Computed values

r2SCAN meta-GGA predicts that neutral hydrogen at an interstitial site in GeCr2VSe6 (space group R3, rhombohedral) (relative to the pure elements, supercell of 40 atoms) has a ΔEf of 0.98 eV.